DFT results

We ran r²SCAN on Si on In's site next to interstitial O in bixbyite In2O3 (space group Ia-3) (charge -1, C1 symmetry, local vibrational mode: the 6th highest of 6 found about its light atoms) (remark: its lab check passed, but had no case like this; further local modes may be missing; may lie within the host's longitudinal optical band) and found that its isotope shift of the harmonic wavenumber (³⁰Si in place of ²⁸Si at the defect's Si) is -0.6 cm-1, its isotope shift of the harmonic wavenumber (¹⁸O in place of ¹⁶O at the defect's O) is -5.3 cm-1 and its isotope shift of the harmonic wavenumber (¹⁸O in place of ¹⁶O at an O 2.48 Å from the defect's O) is -10.4 cm-1.

We ran HSE06 ΔSCF on r2SCAN geometries on a complex of Sc replacing Si and a C vacancy ($\mathrm{Sc_{Si}}$–$\mathrm{V_{C}}$) in 4H-SiC (space group P6$_{3}$mc, hexagonal) (4H polytype, charge -1, on the C site with 4 Si at 1.88 to 1.90 Å and the Si site with 4 C at 1.88 to 1.89 Å, atom: C with 3 Si at 1.82 to 1.84 Å and 1 Sc at 2.15 Å, 2.1 Å from the defect) (remark: such values missed their lab check; the ground state's spin is unsure) and found that its core-level C 1s binding-energy shift (relative to the same site in the perfect crystal) is -1.39 eV and its core-level C 1s binding-energy shift (relative to the mean over C's sites in the perfect crystal) is -1.42 eV.

When a single vanadium atom on the (0001) face of titanium is calculated with GGA-PBEsol (remark: the same calculation in r2SCAN+rVV10 missed its lab check on metal adatoms; the program warned about an electronic state), the adsorption energy from the free atom (negative if bound) is -4.730 eV.

When the reaction Ga* + F* + HBr(g) → GaBr* + HF(g) at a top Ga atom (originally bonded to 6 F) on GaF$_{3}$(01$\bar{1}$2) (6-fold coordinated site) (2.01 nm² cell) is calculated with HSE06-D3(BJ)//r2SCAN+rVV10 (remark: not checked against measurements), the reaction energy of the ligand's uptake is -0.45 eV.

When the homogeneous gas-phase protolytic reaction between WOCl$_{2}$I$_{2}$ and HI producing WOClI$_{3}$ and HCl is calculated with ωB97X-D3(BJ), the W-Cl distance (reacting bond in the first reactant) is 2.28 Å, the W-Cl Mayer bond order (reacting bond in the first reactant) is 1.10, the Hirshfeld charge on the W in the first reactant is 0.58 e, the H-I distance (reacting bond in the second reactant) is 1.61 Å and the H-I Mayer bond order (reacting bond in the second reactant) is 0.99.

When a complex of Ti replacing Al and Y replacing Al ($\mathrm{Ti_{Al}}$–$\mathrm{Y_{Al}}$) in AlN (charge -1, spin 1, about Cs symmetry) is calculated with HSE, the net spin on all the Al atoms is 0.18 electrons, the net spin on all the N atoms is 0.26 electrons, the net spin on all the Ti atoms is 1.51 electrons and the net spin on all the Y atoms is 0.06 electrons.

We ran r²SCAN on interstitial O near the interface of Al2SiO5 on GaN(0001) (1.3 Å into the GaN from interface 2, the N face, (000-1), of GaN against Al2SiO5, bonded to 4 Ga at charge +2, bonded to 3 Ga at charge -2) (remark: one site in one model; a metastable level in HSE06; includes a wider rearrangement of the stack; the defect moves or rebonds away from this site; its depth differs with its charge; the same calculation in HSE06 missed its lab check) and found that its transition level above valence band of GaN (+2/+1) is 1.14 eV.

When the band of the Mo-O stretch of O bonded to Al and Mo (one mode per cell) at the reacting site before the step O-MoCl4* + H2O → O-MoCl3(OH)* + HCl (earlier: MoCl5 binds at O-H and loses Cl as HCl) on hydroxylated (0001) surface of α-Al$_{2}$O$_{3}$ at a bridging OH coverage of 15.3 nm⁻² (1.4 nm² cell) is calculated with GGA-PBEsol, the mean length of the stretching bonds is 1.711 Å.

When an O atom (bonded to 1 Ga and 2 Zn; 3.49 Å from the defect) at an O vacancy (charge +2; the missing O was bonded to 2 Ga and 1 Zn; nearest metals Ga at 3.0 Å, Zn at 3.0 Å, Ga at 3.0 Å, Ga at 3.0 Å and Ga at 3.7 Å) in amorphous GaZnO_x (Ga/Zn = 1/1) is calculated with LAK on r2SCAN geometries (remark: such values missed their lab check; a learned potential made the glass; includes a lasting rearrangement of the glass), the quadrupole coupling C_Q of ¹⁷O is 5.11 MHz.

When a surface Zn atom (bonded to 3 O, and to F of the adsorbate; 1.4 Å below the adsorbate-free surface's top heavy atom) beside intact adsorbed MoF6 on (0001)-oriented wurtzite-phase ZnO, surface-hydroxylated to 5.6 bridging OH groups/nm² (coverage 0.92 per nm²) is calculated with r2SCAN ΔSCF on r2SCAN+rVV10 geometries (remark: its lab check passed, but had no case like this; the slab has an unscreened polarization field; partly dissociated, with a bond stretched by over 18%; the slab's own field lowers the top's lines by roughly 0.2 eV against the substrate's; a bond of the surface opens), the core-level Zn 2p3/2 binding-energy shift (relative to the substrate's own line) is -0.06 eV and the initial-state part of the Zn 2p3/2 shift (relative to the substrate's own line) is -0.41 eV.

We ran HISS on N_O near the a-SiO$_{2}$/a-InGaZnO$_{4}$ interface (3.0 Å into the amorphous InGaZnO4 from interface 1) (remark: one site in one model; a metastable level in HSE06; the same calculation in HSE06 missed its lab check) and found that its transition level above valence band of amorphous InGaZnO4 (0/-1) is 2.29 eV.

When an O atom (bonded to 1 In and 3 Zn; 3.12 Å from the defect) at an O vacancy with one H 3.4 Å away (charge -1; as H on metal; the missing O was bonded to 4 Zn; the metals nearest to the vacant site are In at 1.8 Å, Zn at 1.9 Å, Zn at 1.9 Å, Zn at 2.7 Å and Zn at 3.1 Å) in amorphous InZnO_x (In/Zn = 1/3) is calculated with r²SCAN (remark: such values missed their lab check; a learned potential made the glass; it may ionize in a larger cell; metals trap two of the electrons, and in HSE06 such forms are almost never as stable as charge +1), the quadrupole coupling C_Q of ¹⁷O is -1.43 MHz and the field-gradient asymmetry η is 0.48.

When a complex of W replacing Hf and H at an interstitial site ($\mathrm{W_{Hf}}$–$\mathrm{H_{i}}$) in baddeleyite-type HfO$_{2}$ (net spin 0 μB at charge +3 and 1 μB at charge +2) is calculated with HISS (remark: the pair isn't bound at some charges; such values missed their lab check), the relaxation energy (charge +3, from the geometry of charge +2) is 0.98 eV, the Huang Rhys factor (charge +3, from the geometry of charge +2) is 17, the effective phonon energy (charge +3, along the +3/+2 configuration coordinate) is 50 meV, the relaxation energy (charge +2, from the geometry of charge +3) is 1.02 eV, the Huang Rhys factor (charge +2, from the geometry of charge +3) is 18 and the effective phonon energy (charge +2, along the +3/+2 configuration coordinate) is 49 meV.

When amorphous-phase Ru$_{45}$W$_{30}$N$_{25}$ (melt-quenched) is calculated with GGA-PBEsol (remark: a learned potential made the glass), the typical distance from N to the nearest N is 2.65 Å, the typical distance from N to the nearest W is 2.01 Å, the typical distance from N to the nearest Ru is 2.04 Å, the typical distance from W to the nearest W is 2.82 Å, the typical distance from W to the nearest Ru is 2.56 Å and the typical distance from Ru to the nearest Ru is 2.57 Å.

We ran rev-vdW-DF2 on HCOO/Rh(111) precovered with hfac at a density of 1.3 nm⁻² (1.57 nm² cell, hfac: hexafluoroacetylacetonate) and found that its net Bader charge on the adsorbate is -0.45 e, its work function change on adsorption is -0.15 eV and its highest harmonic wavenumber of the adsorbate is 2963 cm-1.

When an extra Mo atom in amorphous Al3O3N (charge +4, Fermi level at mid-gap, mean over cells' lowest sites) is calculated with DD-PBE0 on r2SCAN geometries (remark: not checked against measurements; a learned potential made the glass; the glass settled further in some cells), the solution energy (against a free Mo atom) is -1.36 eV.

We ran PBEsol on rescaled r2SCAN geometries on the B-N pair (interstitial B and interstitial N) in Mo (space group Im$\bar{3}$m, cubic) (108-site supercell, 2.86 Å apart, sharing 2 host neighbours, B beside 6 Mo, N beside 6 Mo) (remark: not checked against measurements; the interaction reaches far, so further shells and periodic images may matter) and found that its binding energy (positive if they attract) is 0.398 eV.

When Pd replacing Al ($\mathrm{Pd_{Al}}$) in ordered Ga$_{0.5}$Al$_{0.5}$Sb (space group P$\bar{4}$m2, tetragonal) (an ordered alloy) is calculated with HSE (remark: spin-orbit coupling matters here, and is left out; may be too deep; less sure for a partly filled d or f shell; a charge may not be stable), the transition level above valence band (-1/-2) is 0.83 eV and the transition level below conduction band (-1/-2) is 0.26 eV.

We ran RPBE on rescaled r2SCAN geometries on a single O atom inserted into amorphous W$_{50}$Si$_{20}$N$_{30}$ (mean over cells, without zero-point energy) (remark: not checked against measurements; a learned potential made the glass) and found that its solution energy at the most stable site (per atom, from triplet O2 gas) is -2.62 eV.

When Mo-doped α-Ga$_{2}$O$_{3}$ (R-3c) with 6.25% of the Ga sites substituted (2.6×10²¹ cm⁻³) (periodic array of neutral dopants, at the undoped r2SCAN lattice, no spin-orbit coupling) is calculated with LAK on r2SCAN geometries (remark: not checked against measurements), the theoretical mean energy of the majority-spin impurity band in the gap (above the valence band edge) is 2.74 eV, the theoretical bottom of the majority-spin impurity band in the gap (above the valence band edge) is 2.67 eV, the theoretical top of the majority-spin impurity band in the gap (above the valence band edge) is 2.86 eV, the filling of the majority-spin impurity band in the gap is 100 %, the share on Mo of the majority-spin impurity band in the gap is 79 % and the share on Mo's neighbors of the majority-spin impurity band in the gap is 13 %.

We ran PBEsol ΔSCF on r2SCAN+rVV10 geometries on a Cl atom (bonded to Si) of intact adsorbed SiH2Cl2 on pristine (10$\bar{1}$0) facet of β-phase Si$_{3}$N$_{4}$ (coverage 0.76 per nm²) (remark: not checked against measurements; at best metastable, as a reacted form is lower) and found that its core-level Cl 2p3/2 binding-energy shift (relative to Cl bonded to Si in gaseous SiH2Cl2) is -0.25 eV.

When the C-for-Si substitution at the NiSi$_{2}$(111)/3C-SiC(111) coincidence-lattice interface with Si/Si terminations (one solute atom per 1.13 nm², matched at 9:13 surface cells, rotated by 13.9°, SiC strained by 2.9% and 2.9%) is calculated with GGA-PBEsol (remark: the same calculation in r2SCAN missed its lab check; an idealized interface, with no sites tried inside the SiC; the conductor would break within itself first; includes a transfer of charge that parted faces wouldn't have), the Rice-Wang change in the work of separation per solute atom (negative if embrittling) (solute on the SiC fracture surface) is -0.79 eV.

When a complex of Ga replacing Mg and Li replacing Mg ($\mathrm{Ga_{Mg}}$–$\mathrm{Li_{Mg}}$) in MgO (charge -1, spin 1/2, about C2v symmetry, nucleus: Ga with 4 O at 2.03 to 2.19 Å, part of the defect and with the most spin) is calculated with r2SCAN on HSE06 geometries (remark: this charge is never the stable one; the isotropic part lacks core polarization; in a test radical the isotropic part was over 25% off the all-electron value), the isotropic ⁶⁹Ga hyperfine coupling a is 7632 MHz and the axial ⁶⁹Ga hyperfine coupling b (A∥ = a + 2b) is 13.9 MHz.

When In-As scission by HOAc (aqueous, InAs modeled as the cluster In(OH)$_{2}$(H$_{2}$O)-AsH$_{2}$) (3 further explicit waters, etchant at 1 mol/L, a path on which the metal first binds the new group) is calculated with ωB97M-V/SMD//B3LYP-D4 (remark: this method missed its lab check; the metal has fewer neighbors than in many solids, so may react far more easily than its film; the metal may hold too few waters; ωB97M-V's barriers on metals are below measured ones), the gas-phase electronic part of the Gibbs energy barrier at 25 °C is 152.8 kJ/mol, the continuum solvation part of the Gibbs energy barrier at 25 °C is -33.1 kJ/mol, the zero-point part of the Gibbs energy barrier at 25 °C is -16.2 kJ/mol, the thermal enthalpy part of the Gibbs energy barrier at 25 °C is -1.0 kJ/mol and the entropic (-TΔS) part of the Gibbs energy barrier at 25 °C is 1.7 kJ/mol.